DFT results

- TiP-type HfAs: r2SCAN formation energy -1.16 eV per atom
- FeRhNi₄ (No. 38): PBEsol lattice constant a 4.073 Å, lattice constant b 7.546 Å, lattice constant c 4.357 Å, density 9.759 g/cm³, mean distance to the nearest neighbour 2.485 Å, shortest distance from Fe to its first shell of neighbours 2.481 Å